Computed values

* Sb2SeTe2, two-dimensional structure, 180°-twisted bilayer with Se directly above non-interfacial Te: PBE+D3(BJ) (remark: doubtful) electron affinity 4.02 eV
* ordered PtS0.5Te0.5, two-dimensional structure, double layer, interlayer rotation 180°, S at the Pt top site: RPBE (remark: doubtful) work function 4.40 eV
* ZrS2, two-dimensional structure, bilayer, parallel stacking, S over S: PBE+D3(BJ) electron affinity 5.40 eV
* Bi2Se3, two-dimensional structure: r2SCAN+rVV10 ionization energy 6.21 eV